Computed values

AlVGe (space group No. 129) / GGA-PBEsol / resistivity–mean free path product in the basal plane: 12.88 10⁻¹⁶ Ω m² / c-axis resistivity–mean free path product: 30.97 10⁻¹⁶ Ω m² / ν (Hill average): 0.321 / longitudinal acoustic velocity (polycrystalline average): 6.057 km s⁻¹ / vt (polycrystal): 3.113 km s⁻¹ / Debye temperature derived from elastic moduli: 419.3 K
Be2Zn3Se4Te (space group Imm2) / r2SCAN+D4+SOC / theoretical Eg^dir: 1.862 eV
TaNi2Sn (space group No. 225) / GGA-PBEsol / enthalpy of formation: -0.22 eV/atom
PtCoO2 (space group R-3m), +1.5% shear strain between [1-100] and [11-20] / BEEF-vdW / near-Fermi-level density of states (DOS, window half-width ≈ 0.2 eV): 0.223 states/eV per atom / mean carrier speed at the Fermi energy: 4.832 10⁵ m/s / E_strain: 0.645 meV per atom / shearing stress: 1.315 GPa
Hf3TaCN3 (space group Pm-3m) / r2SCAN+SOC / enthalpy of formation: -1.50 eV/atom
SrAlGaS2Se2 (space group Ama2) / r²SCAN / average distance from Al to its 4 nearest neighbors: 2.336 Å
Ta2WAl9 (space group No. 69) / GGA-PBEsol / near-Fermi-level density of states (DOS, window half-width ≈ 0.4 eV): 0.328 states/eV per atom / GH: 100.7 GPa / Young's modulus E in the Hill approximation: 244.8 GPa / ν (Hill average): 0.216 / longitudinal acoustic velocity (polycrystalline average): 6.246 km s⁻¹ / vt (polycrystal): 3.761 km s⁻¹
Li2Ba2BiAs (space group No. 187) / GGA-PBEsol / average electron effective mass: 0.34 m_e
GaB2P2Sb (space group No. 156), at 20 GPa / r2SCANh (remark: doubtful: the step to a band edge, which was taken from another method's bands, may not hold here) / theoretical Eg^dir: 1.479 eV
Ga2PAs (space group No. 12) / GGA-PBEsol (remark: without LO-TO splitting) / highest-frequency Γ mode without LO–TO splitting: 446 cm^-1
AgCu5 (space group No. 123) / PET-MAD-S 1.6 (machine-learned potential) (remark: without LO-TO splitting) / highest-frequency Γ mode without LO–TO splitting: 236 cm^-1
CoNi3Ga4Ge4 (space group No. 121) / r2SCAN+rVV10 / average volume per atom: 14.2 A^3/atom